Calculated properties

As measured, NpAs (Fm-3m) has an ordered moment of 2.5 μB (for Np, 4.2 K).
Q: What does r2SCAN give for CsCl-type NpAs in #221?
A: The DOS within ~0.4 eV of EF is 0.919 states/eV per atom, the spin polarization around the Fermi energy is 91.68 % and the maximum local spin moment is 3.758 μB.

Task: estimate the HSE06 result for the orthorhombic Zn2SnO4 (1 1 0) surface in #65 (t_film = 9.6 Å).
Answer: average nearest-neighbor distance 1.938 angstrom, film thickness measured between the outermost atomic centers 7.370 angstrom and shortest nearest-neighbor distance 1.889 angstrom

Q: What does PBEsol give for tetragonal Hf2FePdSb2 in #122?
A: The bulk modulus K is 147 GPa.

Q: What does MS-B86bl give for neutral antisite Mo on the Ta sublattice (MoTa) in monoclinic Zr2Ta2MoC5 in #12 (30-atom cell, μi = μi(pure element)) (remark: doubtful: it includes the strain energy of another functional's geometry)?
A: The defect formation energy is 1.51 eV.